At the transition-state theory on HSE06-D3(BJ)//r2SCAN+rVV10 level, the reaction [C7H5O2]* + HfCl4 → Cl* + [C7H5O2]HfCl3* at a full inhibitor layer of benzoic acid (bound by PhCOOH + OH* → C7H5O2* + H2O; 5.0 per nm²) on a-HfO2 with an OH site density of 6.7 sites/nm² (1.19 nm² cell, gas at 10 Pa) (remark: not checked against measurements; from a constrained structure, not a true saddle; one patch of a glass that a learned potential made; with estimated vibrations) shows an Arrhenius activation energy of the reaction from the adsorbed state at 250 °C of 3.54 eV, a decadic logarithm of the rate coefficient in s⁻¹ for reaction out of the adsorbed state at 250 °C of -22.7 and a log10 of the reaction probability at 250 °C of -35.1. According to transition-state theory on optB88-vdW//r2SCAN+rVV10, the reaction HfCl4 → HfCl3* + Cl* at a full inhibitor layer of (tert-butyl)(dimethylamino)dimethylsilane (bound by SiMe2(tBu)(NMe2) → SiC8H20N* + ½ H2; 2.0 per nm²) on clean (110) facet of W (1.48 nm² cell, gas at 10 Pa) (remark: not checked against measurements; from a constrained structure, not a true saddle; the inhibitors move aside, over an unknown barrier; the top may be a constrained point on the way into the layer; with estimated vibrations) has an Arrhenius activation energy of the reaction from the adsorbed state at 250 °C of 1.67 eV, a decadic logarithm of the rate coefficient in s⁻¹ for reaction out of the adsorbed state at 250 °C of -4.1, a log10 of the reverse rate constant in s⁻¹ at 250 °C of -2.8 and a log10 of the reaction probability at 250 °C of -15.3. According to transition-state theory on r2SCAN+rVV10, the reaction Y(MeCp)3 → C18H20Y* + H* (by C-H scission, on the surface's metal atoms; Y(MeCp)3 = tris(methylcyclopentadienyl)yttrium) at a full inhibitor layer of aniline (bound by aniline → C6H6N* + ½ H2; 4.5 per nm²) on pristine (100) surface of TiN (1.78 nm² cell, gas at 10 Pa) (remark: not checked against measurements; a higher saddle may lie on the way; from a constrained structure, not a true saddle; with estimated vibrations) has an Arrhenius activation energy of the reaction from the adsorbed state at 250 °C of 3.07 eV, a log₁₀ of the Arrhenius prefactor for the surface reaction starting from the adsorbed state, in s⁻¹, at 250 °C of 13.3, a decadic logarithm of the rate coefficient in s⁻¹ for reaction out of the adsorbed state at 250 °C of -16.2 and a log10 of the reaction probability at 250 °C of -30.2. According to transition-state theory on optB88-vdW//r2SCAN+rVV10, the reaction [C4H12NSi]* + CoCp(CO)2 → [C4H12NSi]Co(C5H5)(CO)* + CO (CoCp(CO)2 = dicarbonyl(cyclopentadienyl)cobalt) at a full inhibitor layer of bis(dimethylamino)dimethylsilane (bound by SiMe2(NMe2)2 + H* → SiC4H12N* + C2H7N; 2.1 per nm²), less one molecule per cell, on a-SiO2 with an OH site density of 4.1 sites/nm² (1.45 nm² cell, gas at 10 Pa) (remark: not checked against measurements; one patch of a glass that a learned potential made; the reference layer relaxed to a lower form; the slab has a lower form; with estimated vibrations) has an Arrhenius activation energy of the reaction from the adsorbed state at 250 °C of 1.89 eV, a decadic logarithm of the rate coefficient in s⁻¹ for reaction out of the adsorbed state at 250 °C of -5.4, a log10 of the reverse rate constant in s⁻¹ at 250 °C of 11.5, a common logarithm of k_des in s⁻¹ for the volatile product at 250 °C of 13.0 and a log10 of the reaction probability at 250 °C of -15.3.